Q: What does r2SCAN give for Sc<sub>5</sub>MoRu<sub>6</sub> (space group #71)?
A: The mean Bader charge (Sc) is 1.50 e, the mean Bader charge (Mo) is 0.61 e and the mean Bader charge (Ru) is -1.35 e.

Task: estimate the r2SCAN result for Ca<sub>2</sub>Ir<sub>2</sub>Zn<sub>3</sub>In (space group #8).
Answer: permittivity at 633 nm (ε1) -12 and permittivity at 633 nm (ε2) 22